Calculated properties

Calculations on SiF₂/H(1 ML, fcc)/Ru(0001) (coverage 0.99 per nm², intact) with vdW-DF2 (remark: a bond of the surface opens) yield a shortest bond from adsorbate Si to surface Ru of 2.36 Å.